{"compound": "Pt_6 supported on single-layer h-BN", "system": "unreacted with the surface", "method": "HSE06+D3(BJ)//r²SCAN+rVV10", "remark": "the same calculation in r2SCAN+rVV10 missed its lab check; the flat form isn't level", "energy of the heaped or upright form less the flat-lying form [eV]": -1.78}
{"compound": "single interstitial La atom in a-Al2O3", "system": "charge q = +3, E_F − E_VBM = E_g/2, mean of the per-cell minimum-energy sites", "method": "PBEsol on r²SCAN geometries", "remark": "not checked against measurements; a learned potential made the glass; the glass settled further in some cells", "heat of solution relative to bulk La [eV]": -3.07, "solution energy with a gas-phase La atom as reference [eV]": -7.82}